First-principles data

antipolar o-Hf0.5Zr0.5O2 (Pbca) with 6.25% Er cation substitution compensated by 1.56% vacancies on the O sublattice, relaxed lattice parameters and positions (zero stress), one Hf15Zr15Er2O63 SQS, no configurational averaging
functional: r²SCAN+rVV10
remark: not checked against measurements
energy referenced to the polar Pca21 structure: -13.1 meV per formula unit

gaseous LiCl⁻, doublet, anion of: lithium chloride
functional: ωB97X-D3(BJ)
Hirshfeld atomic charge of Li: -0.37 e
Hirshfeld atomic charge of Cl: -0.63 e
Hirshfeld spin population ρ_spin(Li): 0.98
Hirshfeld spin population ρ_spin(Cl): 0.02

Pca2₁ ZrO2 with 6.25% Gd on cation sites, compensated by vacancies on 1.56% of O sites, (001) film, in-plane biaxial strain 0%, a single quasi-random Zr30Gd2O63 configuration
functional: r²SCAN+rVV10
remark: not checked against measurements
lattice parameter a: 5.277 angstrom
unit-cell dimension along the b axis: 5.088 angstrom
c: 5.126 angstrom

bare, unpassivated (001) surface of the monoclinic polymorph of HfO2, C atom (in C2H5S; bonded to 2 H, C and S) of reacted EtSH (split into C2H5S (on Hf) and H (on O)), areal coverage of 0.95 per square nanometer
functional: r²SCAN ΔSCF on r²SCAN+rVV10 geometries
remark: not checked against measurements; the surface is metastable, as it has a lower form; other products may be lower
core-level C 1s binding-energy shift (relative to C bonded to 2 H, C and S in gaseous EtSH): -1.14 eV
initial-state part of the C 1s shift (relative to C bonded to 2 H, C and S in gaseous EtSH): 0.30 eV
final-state (screening) part of the C 1s shift (relative to C bonded to 2 H, C and S in gaseous EtSH): -1.44 eV

transition state of the gas-phase reaction Al(CH3CH(CH3)O)(CH3)2 + Si(OH)(OSiH3)3 → Al(CH3CH(CH3)O)(CH3)(OH) + Si(CH3)(OSiH3)3, singlet path; second reactant: a molecular model of a lone silanol; surface modeled: silica
functional: ωB97X-D3(BJ)
r_Al–C (breaking bond): 2.32 angstrom
Mayer bond order of the scissile aluminum–carbon bond: 0.33
r_Si–O (breaking bond): 1.86 angstrom
Mayer bond order of the scissile silicon–oxygen bond: 0.71
length of the developing aluminum–oxygen bond: 1.78 angstrom
forming-bond Al-O Mayer BO: 0.76

reaction C2H4* → 2 CH2* on Si-terminated hexagonal MoSi2(10-11)
functional: harmonic transition-state theory on optB88-vdW//rev-vdW-DF2
remark: the same calculation in rev-vdW-DF2 missed its lab check on barriers; a much lower path may exist
base-10 logarithm of the forward reaction rate constant in s⁻¹ at 200 °C: -2.8
base-10 logarithm of the forward reaction rate constant in s⁻¹ at 300 °C: 0.0
base-10 logarithm of the forward reaction rate constant in s⁻¹ at 400 °C: 1.9
log10 of the reverse reaction rate per site in s⁻¹ at unit coverages and 300 °C: -1.7
log₁₀ of the surface reaction probability per collision from the gas phase at 300 °C: -5.4

Al(NMe2)3 adsorbed on α-cristobalite SiO2(101) with 4.9 single silanols per nm², coverage 0.61 per nm², intact
functional: r²SCAN+rVV10
remark: this method missed its lab check; counts from the monomer, though the vapour can be largely dimers; at best metastable, as a reacted form is lower in r2SCAN+rVV10
energy of adsorption, negative when adsorption is favorable: -1.59 eV

bare TiN(100), reaction [C2H5O]* + Ru(dmbd)(CO)3 → [C2H5O]Ru(dmbd)(CO)2* + CO (Ru(dmbd)(CO)3 = tricarbonyl(2,3-dimethylbutadiene)ruthenium) at a full inhibitor layer of ethanol (bound by EtOH → C2H5O* + ½ H2; 6.7 per nm²), less one molecule per cell,, 1.78 nm² cell
functional: optB88-vdW//r²SCAN+rVV10
remark: not checked against measurements; a higher saddle may lie on the way; an unconfirmed saddle; its electronic state is in doubt
surface reaction barrier starting from the adsorbed state: 2.67 eV